First-principles data

Formula & Space group & Method & Theoretical least direct gap [eV] & Theoretical band gap with spin-orbit coupling [eV] \\
\hline
C$_{10}$H$_{12}$AgF$_{4}$N$_{2}$NbO$_{3}$ & Cmme, No. 67 & HSE06 & 3.39 & 3.16 \\